First-principles data

crystal & symmetry & system & functional & remark & result & experiment \\
\hline
RuRh$_{2}$Pd(110) surface & P4/mmm & 7.6 Å film & r2SCAN meta-GGA & - & γ$_{surf}$ 2.5 J/m2 & - \\
NbIr(001) surface & P2$_{1}$/m & 9.8 Å film & HSE06 hybrid DFT & - & calculated bandgap energy 0.0 eV & bulk NbIr (phase not stated): band gap 0 eV (a metal, no gap) \\
Pt$_{4}$NiCu$_{5}$ & C2/m & - & DFT (PBEsol) & - & total magnetic moment per atom 0.1 μB/atom & - \\
TiSi$_{7}$C$_{8}$ & Cm & neutral Si vacancy ($\mathrm{V_{Si}}$) (site 2 of 7), 32-atom cell & r2SCAN meta-GGA & doubtful: the cell, or its vacuum, may be too small for this result & average nearest-neighbor outward relaxation at the defect site 0.609 angstrom; max. displacement of host atoms 1.173 angstrom & - \\